DFT results

r2SCAN+U gives AgCo2O4 (C2/m, No. 12) a highest magnetic moment on any atom of 2.72 Bohr magnetons and a spontaneous magnetization of 0.00 T.
r2SCAN predicts that ZrCo3Ge3 (P21/m, No. 11) (remark: the magnetic order is undecided) has a highest magnetic moment on any atom of 1.77 Bohr magnetons, a spontaneous magnetization of 0.00 T and an abs(P(E_F)) of 0.00 %.